Calculated properties

* HfZrTiSe6 (space group P312): HSE06 calculated band gap 0.70 eV